We ran r²SCAN+U on FeLi6Cl8 in I4/mmm, tetragonal and found that its mean atoms-in-molecules (AIM) basin volume for Li is 3.6 Å³, its mean atoms-in-molecules (AIM) basin volume for Fe is 10.7 Å³ and its mean atoms-in-molecules (AIM) basin volume for Cl is 29.6 Å³. We ran r²SCAN+rVV10 on RhHgRbCl6 in P312, trigonal and found that its electron mass m* in the basal (ab) plane is 8.5 m₀ and its effective mass of electrons along the crystallographic c axis is 5.7 m₀. We ran r²SCAN+rVV10 on AgBaAs in I41md, tetragonal and found that its Ba-site V_zz is -6.01 ×10²¹ V/m², its η_Q(Ba) is 0.58, its magnitude of e²qQ/h at the Ba site is 34.3 MHz, its position of the highest-frequency peak in the barium NQR spectrum is 18.1 MHz, its Ag-site V_zz is 22.4 ×10²¹ V/m² and its η_Q(Ag) is 0.00. We ran r²SCAN+rVV10 shifted to the HSE06 gap on AlOF in Pmmn and found that its direct absorption edge (α = 1 μm⁻¹) is 7.82 eV, its calculated onset–gap separation (E_onset − E_gap) is 0.10 eV, its direct absorption edge (α = 10 μm⁻¹) is 9.39 eV, its α at 589 nm (direct transitions only) is 0.00 per μm and its theoretical maximum power conversion efficiency of a 0.5 μm thick solar cell from direct absorption is 0.0 %. When In3Mo4Sc2C3 in C2/c, monoclinic is calculated with r²SCAN, the Drude plasma frequency is 2.10 eV, the rms Fermi velocity ⟨v_F²⟩^(1/2) is 2.26 ×10⁵ m/s, the ρ_0 × λ is 26.9 ×10⁻¹⁶ Ω m², the minimum plasma energy ħω_p is 1.83 eV, the max. plasma freq. is 2.32 eV and the electrical resistivity times electron mean free path (ρ·λ) for transport along the best axis is 22.0 ×10⁻¹⁶ Ω m². When SnTiNa2F8 in Cmmm, orthorhombic is calculated with r²SCAN, the average Na Bader charge is 0.91 e, the average Ti Bader charge is 2.53 e, the average Sn Bader charge is 1.69 e and the average F Bader charge is -0.76 e. When CsMoS2O8 in P-3, trigonal is calculated with r²SCAN+U, the number of 2p electrons per oxygen atom in filled states is 4.9 and the oxygen 2p band centre (filled states only, valence band top at zero) is -4.08 eV. When Ni5AgGa4 in P4/mmm is calculated with r²SCAN, the ε_2 at 3 eV excluding the intraband (Drude) term is 6.6 and the ε_2 at 5 eV excluding the intraband (Drude) term is 8.4.